We ran DFT (r2SCAN) on K6NaMg7H8F13 in P4mm and found that its volume is 12.4 Å³ per atom.

When Be2 C4 Si1 W2 in P3m1, #156 is calculated with hybrid DFT (HSE06), the net moment is 0.00 μB per atom.

We ran hybrid DFT (HSE06) on CeHfSbO6 in P312 (temperature: 300) and found that its share of the heat-carrying phonons' scattering that is by four-phonon collisions at 300 K by the Boltzmann equation in HSE06 is 4.2 % and its free path beyond which half of the heat is carried at 300 K by the Boltzmann equation in HSE06 is 39.3 nm.

When WMoSe2S2 in Pm (temperature: 300) is calculated with r2SCAN+rVV10, the lattice thermal conductivity in its best direction at 300 K by the Boltzmann equation in r2SCAN is 67.76 W/(m K), the mean lattice thermal conductivity with one isotope of each element at 300 K by the Boltzmann equation in r2SCAN is 43.96 W/(m K), the free path beyond which half of the heat is carried at 300 K by the Boltzmann equation in r2SCAN is 173.1 nm, the lattice thermal conductivity along a at 300 K by the Boltzmann equation in r2SCAN is 51.72 W/(m K), the lattice thermal conductivity along b at 300 K by the Boltzmann equation in r2SCAN is 67.76 W/(m K) and the lattice thermal conductivity along c at 300 K by the Boltzmann equation in r2SCAN is 6.59 W/(m K).

When Mn1 Ni2 S3 in P63/mmc, #194 is calculated with DFT (r2SCAN), the largest atomic moment is 4.15 μB, the magnetisation is 0.00 T and the lead of parallel spins over the best other order is -82 meV per magnetic atom.

We ran r2SCAN+rVV10 on Ir1 Rh1 Se3 in P21/c, #14 and found that its volume is 18.2 Å³ per atom.

We ran DFT (r2SCAN) on AlCr(BO3)2 in C2/m and found that its largest atomic moment is 2.40 μB, its magnetisation is 0.00 T and its lead of parallel spins over the best other order is -14 meV per magnetic atom.

When SnC2NH8I2Br in P1, #1 is calculated with optB86b-vdW, the energy of formation is -0.35 eV per atom.

We ran DFT (r2SCAN) on CaAgO2 in Cmce and found that its bulk modulus is 101 GPa.

When F12 S2 Si1 in R-3, #148 is calculated with BSE on r2SCAN, the linear dichroism of the S K edge is 2.19 Mb and the depth of the S K edge's first peak under the conduction band by the Bethe-Salpeter equation is 7.4 eV.

When Ca2 O8 Pt3 in R-3m, #166 (temperature: 300) is calculated with DFT (r2SCAN), the lattice thermal conductivity in its best direction at 300 K by the Boltzmann equation in r2SCAN is 32.41 W/(m K), the mean lattice thermal conductivity with one isotope of each element at 300 K by the Boltzmann equation in r2SCAN is 27.25 W/(m K), the share of the heat-carrying phonons' scattering that is by four-phonon collisions at 300 K by the Boltzmann equation in r2SCAN is 2.9 %, the free path beyond which half of the heat is carried at 300 K by the Boltzmann equation in r2SCAN is 116.4 nm, the lattice thermal conductivity along a at 300 K by the Boltzmann equation in r2SCAN is 32.41 W/(m K) and the lattice thermal conductivity along b at 300 K by the Boltzmann equation in r2SCAN is 32.41 W/(m K).

When Y4Si3H4Br4F10 in P-1 is calculated with DFT (r2SCAN), the theoretical Kane energy of the transition across the least direct gap is 2.93 eV.

When In2 Mo2 O7 in I-4, #82 is calculated with r2SCAN+U, the net moment is 0.00 μB per atom.

When KSnSb in P63mc (temperature: 300, bands: hse06, carriers: electrons, doping: 19) is calculated with AMSET without the carriers' screening of phonons (r2SCAN's bands fitted to HSE06's, with spin-orbit coupling), the Seebeck coefficient with 10¹⁹ electrons per cm³ at 300 K by AMSET is -290 μV/K, the peak power factor with electrons at 300 K by AMSET is 32.4 μW/(cm K²), the peak power factor with electrons at 300 K by AMSET along the best axis is 39.2 μW/(cm K²), the ratio of the best axis's peak power factor with electrons at 300 K by AMSET to the worst axis's at that doping is 2.1 and the peak figure of merit with electrons at 300 K for an assumed lattice is 0.64.

When Al1 B1 S3 in P63, #173 is calculated with r2SCAN, Reuss's bound at 300 K, the Reuss bulk modulus at 300 K by r2SCAN is 18.2 GPa.

When NdNbO4 (neodymium orthoniobate) in C2/c, #15 is calculated with hybrid DFT (HSE06) (remark: 4f levels left out), the theoretical least direct gap is 5.35 eV.